DFT results

## Fe6MnPdB4 (space group #38)
r2SCAN+rVV10 results
net magnetization: 1.42 μ_B/atom

## TiSiTa2C4 (space group #10)
hybrid DFT (HSE06) results
calculated band-gap energy: 0.00 eV

## ZrRhPtIn (space group I-4m2)
hybrid DFT (HSE06) results
electronic density of states near the Fermi level (within about 0.2 eV): 0.131 states/eV per atom

## Sr2TeCl2 (space group P-3m1)
DFT (r2SCAN) results
effective mass of electrons: 0.54 m0